A Ga atom (neighbours O at 1.89, 1.90, 1.98, 2.02, 2.08 and 2.11 Å; nearest metal Ga at 2.94 Å; 4.27 Å from the defect) at an O vacancy (charge +1; the missing O was bonded to 4 Ga; nearest metals Ga at 1.7 Å, Ga at 2.1 Å, Ga at 2.2 Å, Ga at 2.3 Å and Ga at 3.3 Å) in non-crystalline Ga₂O₃ was studied in LAK on r2SCAN geometries (remark: not checked against measurements; a learned potential made the glass; the isotropic part lacks core polarization; this form is never the stable one in HSE06), where its isotropic ⁶⁹Ga hyperfine interaction A_iso equals 57.8 MHz, its ⁶⁹Ga hyperfine tensor eigenvalue closest to zero equals 54.5 MHz, its gallium-69 principal hyperfine parameter A of intermediate magnitude equals 54.8 MHz and its ⁶⁹Ga hyperfine tensor eigenvalue of greatest magnitude equals 64.0 MHz.
A Ga atom (neighbours O at 1.84, 1.85, 1.86 and 1.89 Å; nearest metal Ga at 3.28 Å; 3.02 Å from the defect) at interstitial H (charge 0; as unbonded H; nearest metals Ga at 2.2 Å, Ga at 2.9 Å, Ga at 3.0 Å, Ga at 3.1 Å and Ga at 3.1 Å) in amorphous In-Ga-O with In:Ga = 1:5 was studied in LAK on r2SCAN geometries (remark: a learned potential made the glass; the isotropic part lacks core polarization; this form is never the stable one in HSE06), where its isotropic ⁶⁹Ga hyperfine interaction A_iso equals -12.1 MHz, its ⁶⁹Ga hyperfine tensor eigenvalue closest to zero equals -11.5 MHz, its gallium-69 principal hyperfine parameter A of intermediate magnitude equals -12.3 MHz and its ⁶⁹Ga hyperfine tensor eigenvalue of greatest magnitude equals -12.4 MHz.
A Ga atom (neighbours O at 1.87, 1.96, 2.13 and 2.21 Å; nearest metal Zn at 3.02 Å; 1.76 Å from the defect) with the most spin in its sphere at an O vacancy (charge +1; the missing O was bonded to 2 Ga and 1 Zn; nearest metals Ga at 1.8 Å, Zn at 2.1 Å, Ga at 2.5 Å, In at 3.4 Å and In at 3.7 Å) in amorphous InGaZnO4 of low density (5.24 g/cm³) was studied in HSE06 on r2SCAN geometries (remark: not checked against measurements; a learned potential made the glass; this method's Ga and In couplings were 30 to 70% too small in two measured radicals; the isotropic part lacks core polarization; this form is never the stable one in HSE06), where its isotropic ⁶⁹Ga hyperfine interaction A_iso equals 3506 MHz, its ⁶⁹Ga hyperfine tensor eigenvalue closest to zero equals 3437 MHz, its gallium-69 principal hyperfine parameter A of intermediate magnitude equals 3441 MHz and its ⁶⁹Ga hyperfine tensor eigenvalue of greatest magnitude equals 3641 MHz.
Within DFT (r2SCAN), a Ga atom (neighbours O at 1.82, 1.84, 1.85 and 1.88 Å; nearest metal Ga at 3.05 Å; 4.55 Å from the defect) at an O vacancy (charge +1; the missing O was bonded to 2 Ga and 1 Zn; nearest metals Ga at 1.5 Å, Zn at 2.3 Å, Ga at 2.4 Å, Ga at 3.0 Å and Zn at 3.5 Å) in amorphous Ga-Zn-O with Ga:Zn = 5:1 (remark: not checked against measurements; a learned potential made the glass; this method's Ga and In couplings were 30 to 70% too small in two measured radicals; the isotropic part lacks core polarization; this form is never the stable one in HSE06) is found to have an isotropic ⁶⁹Ga hyperfine interaction A_iso of 64.8 MHz, a ⁶⁹Ga hyperfine tensor eigenvalue closest to zero of 61.4 MHz, a gallium-69 principal hyperfine parameter A of intermediate magnitude of 62.0 MHz and a ⁶⁹Ga hyperfine tensor eigenvalue of greatest magnitude of 71.1 MHz.
Within HSE06 on r2SCAN geometries, a Ga atom (neighbours O at 1.83, 1.85 and 1.86 Å; nearest metal Ga at 3.02 Å; 1.81 Å from the defect) at an O vacancy (charge +1; the missing O was bonded to 2 Ga and 1 Zn; nearest metals Ga at 1.8 Å, Ga at 1.9 Å, Zn at 2.7 Å, Ga at 3.5 Å and Zn at 3.6 Å) in amorphous indium gallium zinc oxide with an atomic ratio of In:Ga:Zn = 1:3:2 (remark: not checked against measurements; a learned potential made the glass; this method's Ga and In couplings were 30 to 70% too small in two measured radicals; the isotropic part lacks core polarization; this form is never the stable one in HSE06) is found to have an isotropic ⁶⁹Ga hyperfine interaction A_iso of 808 MHz, a ⁶⁹Ga hyperfine tensor eigenvalue closest to zero of 754 MHz, a gallium-69 principal hyperfine parameter A of intermediate magnitude of 756 MHz and a ⁶⁹Ga hyperfine tensor eigenvalue of greatest magnitude of 914 MHz.
A Ga atom (neighbours O at 1.83, 1.92, 1.92 and 2.12 Å; nearest metal In at 2.94 Å; 1.5 Å from the defect) at an O vacancy (charge +1; the missing O was bonded to 2 Ga and 1 Zn; nearest metals Ga at 1.5 Å, Ga at 1.6 Å, Zn at 3.0 Å, Zn at 3.1 Å and Zn at 3.5 Å) in amorphous In-Ga-Zn oxide (In:Ga:Zn = 1:3:6) was studied in LAK on r2SCAN geometries (remark: not checked against measurements; a learned potential made the glass; the isotropic part lacks core polarization; this form is never the stable one in HSE06), where its isotropic ⁶⁹Ga hyperfine interaction A_iso equals 626 MHz, its ⁶⁹Ga hyperfine tensor eigenvalue closest to zero equals 596 MHz, its gallium-69 principal hyperfine parameter A of intermediate magnitude equals 597 MHz and its ⁶⁹Ga hyperfine tensor eigenvalue of greatest magnitude equals 686 MHz.
A Ga atom (neighbours O at 1.77 and 1.83 Å; H at 1.75 Å; nearest metal Zn at 2.62 Å; 1.63 Å from the defect) with the most spin in its sphere at an O vacancy holding one H (charge 0; as H on metal; the missing O was bonded to 2 Ga and 1 Zn; nearest metals Ga at 1.6 Å, Ga at 1.9 Å, Zn at 2.5 Å, Zn at 3.0 Å and Zn at 3.3 Å) in amorphous Ga-Zn-O with Ga:Zn = 1:1 was studied in HSE06 on r2SCAN geometries (remark: not checked against measurements; a learned potential made the glass; this method's Ga and In couplings were 30 to 70% too small in two measured radicals; the isotropic part lacks core polarization; this form is never the stable one in HSE06), where its isotropic ⁶⁹Ga hyperfine interaction A_iso equals 2104 MHz, its ⁶⁹Ga hyperfine tensor eigenvalue closest to zero equals 2020 MHz, its gallium-69 principal hyperfine parameter A of intermediate magnitude equals 2029 MHz and its ⁶⁹Ga hyperfine tensor eigenvalue of greatest magnitude equals 2262 MHz.
Within LAK on r2SCAN geometries, a Ga atom (neighbours O at 1.81, 1.83 and 1.90 Å; nearest metal Ga at 3.06 Å; 2.05 Å from the defect) with the most spin in its sphere at an O vacancy holding one H (charge 0; as H on metal; the missing O was bonded to 3 Ga; nearest metals Ga at 1.6 Å, Ga at 2.1 Å, Ga at 2.1 Å, Zn at 3.4 Å and Ga at 3.5 Å) in amorphous Ga-Zn-O with Ga:Zn = 2:1 (remark: not checked against measurements; a learned potential made the glass; the isotropic part lacks core polarization; this form is never the stable one in HSE06) is found to have an isotropic ⁶⁹Ga hyperfine interaction A_iso of 1085 MHz, a ⁶⁹Ga hyperfine tensor eigenvalue closest to zero of 1029 MHz, a gallium-69 principal hyperfine parameter A of intermediate magnitude of 1031 MHz and a ⁶⁹Ga hyperfine tensor eigenvalue of greatest magnitude of 1196 MHz.
Within DFT (r2SCAN), a Ga atom (neighbours O at 1.80, 1.87, 1.88 and 2.01 Å; nearest metal Ga at 3.13 Å; 3.59 Å from the defect) at an O vacancy (charge +1; the missing O was bonded to 3 Ga; nearest metals Ga at 1.8 Å, Ga at 2.0 Å, Ga at 2.2 Å, Zn at 2.9 Å and Ga at 2.9 Å) in amorphous In-Ga-Zn oxide (In:Ga:Zn = 1:4:1) (remark: not checked against measurements; a learned potential made the glass; it may ionize in a larger cell; this method's Ga and In couplings were 30 to 70% too small in two measured radicals; the isotropic part lacks core polarization; this form is never the stable one in HSE06) is found to have an isotropic ⁶⁹Ga hyperfine interaction A_iso of 122 MHz, a ⁶⁹Ga hyperfine tensor eigenvalue closest to zero of 120 MHz, a gallium-69 principal hyperfine parameter A of intermediate magnitude of 120 MHz and a ⁶⁹Ga hyperfine tensor eigenvalue of greatest magnitude of 126 MHz.